Task: estimate the r2SCAN result for an O vacancy with 2 N in place of 2 O beside it near the interface of amorphous SiO2 on β-Ga2O3(-201) (β-Ga₂O₃, d = 1.0 Å from interface 1) (remark: one site in one model; a metastable level in HSE06; the defect moves or rebonds away from this site; includes a wider rearrangement of the stack; the same calculation in HSE06 missed its lab check).
Answer: ε(+2/+1) − E_VBM(β-Ga₂O₃) 1.00 eV

Q: What does HSE06 give for an O vacancy near the interface of amorphous Al2O3 on β-Ga2O3(-201) (1.0 Å into the amorphous Al2O3 from interface 2) (remark: one site in one model; one charge is only metastable; a lower structure may be missing; this method missed its lab check)?
A: The ε(+2/+1) − E_VBM(β-Ga₂O₃) is 5.06 eV and the ε(+2/0) − E_VBM(β-Ga₂O₃) is 4.54 eV.